DFT results

At the r²SCAN+U level, monoclinic BaW₂O₆(111) in C2/m, #12 shows a valence band maximum below the vacuum level of 5.0 eV. According to r2SCAN, orthorhombic Y₂TiO₅(210) has a valence band maximum below the vacuum level of 6.6 eV. At the r2SCAN level, tetragonal LiMg₄RhF₁₂(100) in I4₁md, #109 shows a valence band maximum below the vacuum level of 8.2 eV. At the r2SCAN level, monoclinic MgInAlSiO₆(100) in P2₁, #4 shows a valence band maximum below the vacuum level of 6.8 eV. According to r²SCAN+rVV10, the (110) surface of tetragonal SiS2 in I-42d has a valence band maximum below the vacuum level of 7.0 eV. At the r²SCAN+rVV10 level, monoclinic NaCa₄GaAs₂Te₃(001) in P2₁/c, #14 shows a valence band maximum below the vacuum level of 3.8 eV. At the r2SCAN level, the (001) surface of BaCaH4 in P4/nmm shows a valence band maximum below the vacuum level of 3.4 eV. According to r2SCAN, the (10-10) surface of Lu3CuSiS7 in P63 has a valence band maximum below the vacuum level of 5.9 eV.